DFT results

- AlGaNAs (No. 156), (11-20)-oriented surface, thickness t = 7.0 Å: DFT (PBEsol) specific surface energy 0.1 J/m^2